Calculated properties

B on the C site in gamma-MoC (1 in 18) was studied in DFT-r2SCAN, where its average DOS within approximately ±0.4 eV of the Fermi level equals 0.249 states/eV per atom.
Within optB86b-vdW, Ni on the Fe site in orthorhombic FeAl<sub>6</sub> [Cmcm] (1 in 4) (remark: doubtful: it includes the strain energy of another functional's geometry) is found to have a substitutional energy of 0.49 eV.
Within r²SCAN+D3(BJ), monoclinic ordered Ti<sub>0.25</sub>Hf<sub>0.75</sub>Se<sub>2</sub> [P2/m] is found to have a hole effective mass m<sub>h</sub>* harmonically averaged over directions of 0.223 m0.
Within MACE-MPA-0 (machine-learned potential), a (001)-oriented surface of orthorhombic Ni<sub>3</sub>Sn [Pmmn] (4.5 Å film) is found to have a specific surface energy of 1.21 J/m^2.
Within DFT-PBEsol, a neutral Ru-site vacancy in cubic TiRuCoGe [F-43m] (32-atom cell) is found to have an average DOS within approximately ±0.4 eV of the Fermi level of 0.607 states/eV per atom, a spin polarization near E<sub>F</sub> of 45.29 %, a total magnetic moment per cell of 5.989 μB and a highest spin magnetic moment among all atomic sites of 0.772 μB.
Within r²SCAN+rVV10, a (11-20)-oriented surface of rhombohedral SrAg<sub>2</sub>Zn [R3m] (9.1 Å film) is found to have a specific surface energy of 0.93 J/m^2.
monoclinic Fe<sub>4</sub>Pt<sub>2</sub>Pd<sub>3</sub> [C2/m] was studied in DFT-r2SCAN, where its enthalpy of formation equals -0.22 eV atom⁻¹.
Within SOGGA, orthorhombic FeCoNi<sub>4</sub> [Pmm2] is found to have a total magnetic moment per atom of 1.15 μB per atom.